We ran DFT-PBEsol on alpha-magnesium orthosilicate (under uniaxial strain of -4.5% in the [100] direction) and found that its longest Mg–neighbour distance in the first coordination sphere is 2.202 Å and its average transverse strain is 1.031 %. We ran GFN1-xTB (tight binding) on Pt7Ag (Fm-3m) and found that its atomic volume is 17.3 Å³ per atom.